hexagonal CoRu3(0001) surface (P63/mmc, no. 194)
functional: r2SCAN
H2O adsorption energy ΔE_ads in the molecular state from r2SCAN: -0.48 eV